Computed values

Ti2AgAl3 (Cmmm) by vdW-DF3-opt1 → DOS within ~0.2 eV of EF 0.528 states/eV per atom